DFT results

wurtzite-structure ZnS with 33.3% of its cation sites occupied by Mg, zero stress, one Zn32Mg16S48 special quasirandom structure (SQS), single-domain; DFT-HSE06 (remark: not checked against measurements); e33: 0.32 C m⁻²; e31: -0.18 C m⁻²; e15: -0.14 C m⁻²; piezoelectric stress constant e31,f of a clamped thin film: -0.29 C m⁻²